DFT results

| Compound | System | Theory | Remark | Result |
|---|---|---|---|---|
| P substituting for Al at the coincidence interface of Al3Sc(111) with Ti-terminated TiN(111) | one solute atom per 0.87 nm², matched at 1:4 surface cells, rotated by 0°, TiN strained by -3.4% and -3.4% | r2SCAN | not checked against measurements; an idealized interface, with no sites tried inside the TiN; the conductor would break within itself first | solute energy on the TiN fracture surface minus that on a substitutional site in bulk Al₃Sc -1.27 eV |
| copper substituting for aluminum at the coincidence interface of Al₃Sc(111) with two graphene layers | 0.87 nm² per solute atom, 3:16 coincidence of surface unit cells, 30° in-plane rotation, strain in graphene of 1.8% and 1.8% | r2SCAN+rVV10 | not checked against measurements; an idealized interface, with no sites tried inside the graphene | free-surface segregation energy from a substitutional site in bulk Al₃Sc (negative if bound), solute on the Al₃Sc fracture surface 0.48 eV |